Simulation summary

| compound | symmetry | case | method | remark | result |
|---|---|---|---|---|---|
| amorphous 5:1:3 indium-gallium-zinc oxide | - | O atom (neighbours Zn at 1.92 Å (which has 5 O), In at 2.12 Å (5 O), Zn at 2.13 Å (4 O), In at 2.17 Å (6 O); 2.51 Å from the defect) at interstitial H (charge -1; as H on metal; nearest metals Zn at 1.7 Å, In at 1.9 Å, In at 2.7 Å, In at 3.3 Å and Ga at 3.3 Å) | HSE06 ΔSCF on r2SCAN geometries | not checked against measurements; a learned potential made the glass; usually not the lowest form at this charge; without the cell's charged background, about 0.2 eV higher per unit of positive charge | core-electron binding energy shift ΔCEBE of O 1s from the O mean in the defect-free film -0.70 eV |
| near-interface O vacancy in Al2O3/In0.5Ga0.5As(110) | - | 0.8 Å into the amorphous Al2O3 from interface 2, the lower (110) face of In0.5Ga0.5As against Al2O3, at a site bonded to 2 Al + 1 Ga | r2SCAN | one site in one model; one charge is only metastable; the glass itself may hold the carrier; includes a wider rearrangement of the stack; not converged with the cell's size; the same calculation in HSE06 missed its lab check | Fermi level position above the In0.5Ga0.5As VBM where the stable charge state changes between -1 and -2 0.93 eV |
| α-cristobalite SiO2(101) surface with 4.9 single silanol groups per nm² | - | band of the bend of OH bonded to Si (the lower in wavenumber of 2 such; one mode per cell) at the reacting site after the step O-H* + SiMe2(NMe2)2 → O-SiMe2(NMe2)* + HNMe2, 1.6 nm² cell | PBEsol | such values missed their lab check in r2SCAN+rVV10; the product may have lower forms | vibrational frequency in the harmonic approximation 1070 cm⁻¹ |
| clean GaAs(110) | - | etch step *GaCl2 + HCl(g) → *GaCl2-Cl + H (on 1 As), where Cl is shared with Ga (HCl splitting its H-Cl bond; once the site has reacted with 2 HCl), 1.35 nm² cell | transition-state theory on HSE06-D3(BJ)//r2SCAN+rVV10 | not checked against measurements; the molecule first splits at other atoms | base-10 logarithm of the reaction rate in s⁻¹ per unoccupied site, starting from the gaseous reactant at 1 Torr and 25 °C 4.6; base-10 logarithm of the reaction rate in s⁻¹ per unoccupied site, starting from the gaseous reactant at 1 Torr and 250 °C 3.7; base-10 logarithm of the reaction rate in s⁻¹ per unoccupied site, starting from the gaseous reactant at 1 Torr and 600 °C 3.3; lg k, k in s⁻¹, from an intermediate at 25 °C -5.9; lg k, k in s⁻¹, from an intermediate at 250 °C 2.2; lg k, k in s⁻¹, from an intermediate at 600 °C 6.5 |
| amorphous 1:3:2 indium-gallium-zinc oxide | - | In atom (bonded to 5 O at 2.04 to 2.18 Å), defect-free, quenched sample 8 | LAK on r2SCAN geometries | such values missed their lab check, which had only other elements; a learned potential made the glass | ¹¹⁵In quadrupole coupling C_Q (eQV_zz/h) -117 MHz |
| hexagonal VSi2 | P6222, No. 180 | He hopping between interstitial positions | PBEsol on rescaled r2SCAN geometries | not checked against measurements; reaching this path from the most stable site may cost more | migration energy Em along [001] excluding zero-point energy 0.13 eV; activation energy for migration parallel to [001] including r2SCAN zero-point energy 0.10 eV |
| AlN | - | Be–Ge complex (BeAl–GeAl), charge +1, spin 1/2, about C1 symmetry, nucleus: N with 3 Al at 1.88 to 1.89 Å, with the most spin | PBEsol on HSE06 geometries | - | isotropic hyperfine parameter A_iso of ¹⁴N 15.2 MHz; dipolar hyperfine coupling T of ¹⁴N (A∥ = A_iso + 2T) 27.5 MHz; ¹⁴N nuclear quadrupole coupling constant 4.48 MHz; N↑ − N↓ in the atom's Voronoi cell 0.599 electrons |
| single W adatom on the Cu_0.75Pt_0.25 top layer of Cu(111) | - | - | r2SCAN+rVV10 | this method missed its lab check on metal adatoms; the added element's arrangement is assumed; one such structure, met by chance | adsorption energy of the atom from vacuum, after it has incorporated into or reconstructed the surface -5.215 eV |
| elementary step RhCl3* → RhCl2* + Cl* on H-covered Rh(111) with 11.9 preadsorbed H atoms per nm² | - | 1.01 nm² cell | RPBE//rev-vdW-DF2 | the clean surface's value is doubtful | transition-state energy relative to that on the clean surface, both referenced to the gas phase 1.07 eV |
| Ti in place of one Ru atom 2.3 Å below the Ru(10-11) surface | - | - | rev-vdW-DF2 | - | height of the titanium atom over the uppermost atoms of the pristine surface -2.22 angstrom; off-centre displacement of the titanium atom 0.05 angstrom; Ti–Ru nearest-neighbour distance 2.50 angstrom; Ti Bader charge 1.29 e; maximal displacement magnitude among host atoms 0.05 angstrom |
| aqueous etching of the Hf–O linkage of the cluster Hf(OH)3-OAl(OH)2(H2O), a model of doped or mixed HfO2, by HCl | - | 3 further explicit waters, etchant at 1 mol/L, its parts already together, an alternative to the lowest path found, a path on which the metal first binds the new group | PBE0-D3(BJ)/SMD//B3LYP-D4 | this method missed its lab check; the metal has fewer neighbors than in many solids, so may react far more easily than its film; the metal may hold too few waters; ωB97M-V's barriers on metals are below measured ones; forms with a further bridge, which can be much lower, were left out | Gibbs free energy of activation ΔG‡ at 25 °C for the greatest climb from the reactants or any previously reached minimum 58.1 kJ/mol |
| scission of the Si-N bond of Si(OH)3-NH2 (a Si3N4 model cluster) by HF2⁻ in aqueous solution | - | 1 further explicit water, etchant at 1 mol/L, associative path | ωB97M-V/C-PCM//B3LYP-D4 | this method missed its lab check; with so few waters the separated reactants lie too high, so the etchant seems too reactive | relative Gibbs energy of the post-reaction complex (25 °C, separated reactants as zero) -44.7 kJ/mol |
| Si | Fd-3m | Nb on Si's site at the 90° Shockley partial, Burgers vector 1/6⟨112⟩, line along ⟨110⟩, glide plane (111), core structure: glide set, with the double-period reconstruction, one defect per 15.4 Å of line | HSE06 on r2SCAN geometries | the same calculation in r2SCAN missed its lab check | binding energy to the dislocation in charge state 0 (positive = attractive) 1.43 eV; binding energy to the dislocation in charge state +1 (positive = attractive) 1.31 eV; binding energy to the dislocation in charge state -1 (positive = attractive) 1.33 eV |
| rearranged form of amorphous InGaZnO4 with OH, then modified (OH replaced by Cl: 3.4 per nm²) | - | recoil ejection of Zn from the surface, kick along the outward normal to the Zn atom, which has 3 Zn-O and 1 Zn-Cl bonds to the surface and lies 1.79 Å below the highest atom, 1.16 nm² cell at 0 K, one trajectory after a recoil of 14.59 eV | r2SCAN molecular dynamics | a learned potential made the glass | rise in potential energy 8.22 fs into the simulation 0.80 eV; rise in potential energy 16.91 fs into the simulation 1.94 eV; rise in potential energy 24.41 fs into the simulation 2.06 eV; rise in potential energy 33.41 fs into the simulation 2.68 eV; rise in potential energy 43.91 fs into the simulation 4.24 eV; rise in potential energy 54.41 fs into the simulation 5.80 eV |
| half a monolayer of O in threefold-hollow sites on Mo(110), 2×1 | - | gain peak (mostly the N-H stretch of NH bonded to two Mo and N) in the infrared difference spectrum (after less before, reacting groups only, field normal to the surface, 20 cm-1 line width) of the step N2H4 → NHNH2* + H* (N2H4 dissociates at a bond to H), 1.1 nm² cell | r2SCAN+rVV10 | such values missed their lab check in r2SCAN+rVV10; the product may have lower forms | vibrational frequency in the harmonic approximation 3384 cm⁻¹ |
| cubic CuI | F-43m, No. 216 | in tension along [100], other stresses relaxed | RPBE | past the first instability in r2SCAN | true stress at 30% elongation 7.65 GPa; true stress at 32.5% elongation 8.17 GPa; true stress at 35% elongation 8.65 GPa; true stress at 37.5% elongation 9.08 GPa; true stress at 40% elongation 9.46 GPa; true stress at 42.5% elongation 9.80 GPa |
| Zn2SnO4 (P4122) with H on 1.56% of the O sites (7.7×10²⁰ cm⁻³) | - | periodic array of neutral dopants, site beside 3 Zn and 1 Sn, at the undoped r2SCAN lattice, site symmetry 1, no spin-orbit coupling | r2SCAN | not checked against measurements | free electrons per dopant 1 |
| TaC | Fm-3m | added Ag atom, having taken the site of one C, which it pushed off | r2SCAN | - | Bader charge on Ag -0.68 e; magnetic moment on the Ag atom 0 μB; relaxation volume ΔV_rel 24.1 Å^3; minimum Ag-C distance 2.08 angstrom; minimum Ag-Ta distance 2.50 angstrom |
| gaseous RhH(CO)3 | - | name: tricarbonylhydridorhodium | binary-encounter-Bethe (BEB) theory on G0W0 levels//ωB97X-D3(BJ) | not checked against measurements | electron-impact total ionization cross section (TICS) at 10 eV 0.302 Å²; electron-impact total ionization cross section (TICS) at 12 eV 1.14 Å²; electron-impact total ionization cross section (TICS) at 15 eV 2.51 Å²; electron-impact total ionization cross section (TICS) at 20 eV 5.25 Å²; electron-impact total ionization cross section (TICS) at 30 eV 9.96 Å²; electron-impact total ionization cross section (TICS) at 50 eV 14.1 Å² |
| MgO | - | B–Ti complex (BMg–TiMg), in its lowest form at each charge | DD-r2SCAN | not checked against measurements | ε(2+/+) − Ev 5.92 eV; pressure coefficient of the (+2/+1) charge transition level with respect to the valence band edge 8 meV/GPa; linear pressure coefficient of E_CBM − ε(+2/+1) 56 meV/GPa |
| a free-standing (111) film of 4 cation layers cut from brookite (Pbca) TiO2 | - | indexed on a 9.2 × 5.4 × 5.1 Å cell, with 4 HF taken up on each face per 74 Å² cell | r2SCAN+rVV10 | not checked against measurements | surface energy σ (mean of both faces, relative to the crystal and free HF at 0 K) -0.26 J m-2; mean HF uptake energy per molecule, relative to the adsorbate-free film (negative if downhill) -1.706 eV |
| conversion of surface-bound HCHO to surface-bound HCO and one H adatom on Ir(111) with acac preadsorbed at an areal density of 3.1 nm⁻² | - | 1.61 nm² cell, acac: acetylacetonate | r2SCAN+rVV10//rev-vdW-DF2 | not checked against measurements; the layer rearranges into a higher form than its reference, and a lower one may exist; the layer rearranges into a lower form than its reference; the layer has a lower arrangement that the search missed; the search may have missed a lower arrangement of the layer | reaction energy E_rxn, non-interacting separate adsorbates -0.49 eV |
| bare α-Al2O3(0001) | - | reaction Ti(OiPr)4 → Ti(OiPr)3* + OiPr* (dissociative adsorption), 1.37 nm² cell | HSE06-D3(BJ)//r2SCAN+rVV10 | - | calculated energy gap of the unreacted thin slab including surface states 6.16 eV; highest occupied orbital energy E_HOMO of the unreacted slab (vacuum level at zero) -7.43 eV; position of the initial slab's lowest empty electronic state relative to E_vac -1.27 eV; calculated thin-slab band gap including surface states with the products adsorbed 3.73 eV |
| NbAl3 | I4/mmm | Cd on Nb's site | optB86b-vdW on r2SCAN geometries | not checked against measurements | defect formation energy of dissolved Cd, chemical potentials fixed by bulk Cd and bulk Nb 3.34 eV |
| (-111) face of β-ZrF4 | - | ligand transfer F* + SiBr4 → Br* + SiFBr3, which hands Br to a top Zr atom (originally bonded to 6 F), 1.80 nm² cell | r2SCAN+rVV10 | - | ZPE correction to the activation energy from the adsorbed state 0.01 eV; ZPE correction to the transition-state energy (vs. separated reactants) 0.02 eV; zero-point correction to the adsorption energy before reaction 0.01 eV; change in zero-point energy from the separated reactants to the separated products 0.02 eV |
| regular Si-Si bond with added N near the interface of Si4O5N2 on Si(001) | - | 0.1 Å into the amorphous Si4O5N2 from interface 2 | r2SCAN | one site in one model; shallow levels aren't counted; the defect moves or rebonds away from this site | thermodynamically stable charge state with the Fermi level at the Si valence band maximum 0.00 e; defect charge state with the Fermi level at the Si conduction band edge -1 e |
| V_O filled by one H in amorphous In-Sn-O, In:Sn = 5:1 | - | - | DD-PBE0 | a learned potential made the glass; not checked against measurements; leaves out levels buried in the valence band; some of its traps are shallow in r2SCAN, and may ionise in a larger cell | standard deviation across sites of the occupied Kohn–Sham defect state energy, in the -1 charge state 0.24 eV |
| wurtzite-type Zn0.67Mg0.33O(0001) capacitor with N-terminated HfN(111) electrodes at zero bias | - | 8 cation planes thick, ordered alloy with zigzag chains of the rarer cation, rock-salt HfN strained to fit the film, abrupt single-domain model | PBEsol with a finer k-mesh on r2SCAN+rVV10 geometries | the same calculation in HSE06 missed its lab check; an electrode reconstructed; a band edge is near the Fermi level in r2SCAN+rVV10, so carriers may spill into the film | EC − EF at the interface that the polarisation points away from 0.46 eV; electron barrier height for polarization directed toward the interface -0.13 eV; p-type Schottky barrier with polarisation pointing away from the interface 1.18 eV; hole Schottky barrier height with polarization pointing toward the interface 1.77 eV |
| Ga2O3 (bulk) | C2/m | etch reaction 1/2 Ga2O3(s) + 3 HCl(g) + THF(g) → GaCl3(THF)(g) + 1.5 H2O(g) | RPBE//r2SCAN+rVV10 | only r2SCAN+rVV10 has a lab check's verdict | energy of the overall reaction per atom removed -1.67 eV |
| the aqueous cleavage of the Cd-S bond of Cd(OH)(H2O)2-SH (a cluster model of CdS) by H3PO4 | - | 3 further explicit waters, etchant at 1 mol/L, direct path with no adduct | ωB97M-V/SMD//B3LYP-D4 | this method missed its lab check; the change with temperature is unreliable; the metal has fewer neighbors than in many solids, so may react far more easily than its film; the metal may hold too few waters; ωB97M-V's barriers on metals are below measured ones | free energy of activation ΔG_act (80 °C, max. rise from reactants or any prior minimum, even off-path) 47.4 kJ/mol; lg(k/s⁻¹) per bond from Eyring theory at 80 °C and c(etchant) = 1 mol/L 5.9; free energy of activation ΔG_act (160 °C, max. rise from reactants or any prior minimum, even off-path) 46.0 kJ/mol; lg(k/s⁻¹) per bond from Eyring theory at 160 °C and c(etchant) = 1 mol/L 7.4 |
| amorphous oxide of Ga and Zn in the atomic ratio 5:1 | - | O atom (bonded to 3 Ga and 1 Zn at 1.91 to 2.39 Å), defect-free, quenched sample 7 | LAK on r2SCAN geometries | such values missed their lab check; a learned potential made the glass | C_Q(¹⁷O) 2.65 MHz |
| pristine Cu2O(111) | - | N atom (in C6H16NSi; bonded to 2 C and Si, and to Cu of the surface) of reacted SiH3(NiPr2) (split into C6H16NSi (on Cu and O) and H (on Cu)), coverage 0.81 per nm² | r2SCAN on r2SCAN+rVV10 geometries | another termination may be more stable; the surface is metastable, as it has a lower form; includes a rearrangement of the slab; other products may be lower | atoms-in-molecules (AIM) charge on N in the ground state -1.41 e; Bader atomic charge q(N) in the core-hole final state, hole charge counted -1.29 e; ΔN_Bader of the adsorbate (core-hole state minus ground state, overestimates charge transfer) 0.30 |